formula  symmetry  case  functional  remark  result
Nd2CdGe2  P4/mbm  (110) surface, ending in Nd over 2 Cd and, on the other side, ending in Ge over Nd2Ge2  r²SCAN  -  mean surface excess energy per unit area 1.13 J m-2; average tensile surface stress (τ_11 + τ_22)/2 1.1 N/m
NdMoO4Br  No. 2  Br_O center, 2i position, fractional coordinates 0.19, 0.43, 0.7  HSE  4f levels left out  (1+/0) thermodynamic transition level above the valence band edge 1.48 eV; (1+/0) thermodynamic transition level below the conduction band edge 1.58 eV
mullite-type Bi2Al4O9  -  V_Al center, Wyckoff position 4e at (0, 0, 0.26)  r2SCAN with HSE06 band edges  further charges may be stable  number of unpaired electrons (q = +1) 0.00; number of unpaired electrons (q = -2) 1; number of unpaired electrons (q = -3) 0.00
ZnSb2F8  No. 12  -  HSE  -  computed monolayer band gap 6.13 eV